Calculated properties

We ran r2SCAN on the lanthanum palladium silicide LaPdSi2 (Cmcm, no. 63) and found that its absolute value of the nuclear quadrupole coupling constant of palladium is 39.6 MHz and its highest zero-field quadrupole resonance frequency of the Pd nuclei is 11.2 MHz.
We ran r2SCAN on Ca2Bi2O2Se3 (C2/m) and found that its absolute value of the nuclear quadrupole coupling constant of bismuth is 223 MHz, its highest zero-field quadrupole resonance frequency of the Bi nuclei is 37.0 MHz, its principal EFG component Vzz at the O site is 7.92 ×10²¹ V/m², its quadrupole asymmetry parameter for oxygen is 0.06, its absolute value of the nuclear quadrupole coupling constant of oxygen is 4.91 MHz and its highest zero-field quadrupole resonance frequency of the O nuclei is 1.47 MHz.